Calculated properties

When H2O adsorbed on Ru(0001) precovered with 1.9 chd per nm² (1.59 nm² cell, chd: 1,3-cyclohexadiene) is calculated with optB88-vdW//rev-vdW-DF2 (remark: the same calculation in rev-vdW-DF2 missed its lab check on clean surfaces; the clean surface's cell may differ in width), the coverage-induced change in adsorption energy from the clean surface (positive if weaker) is 0.09 eV.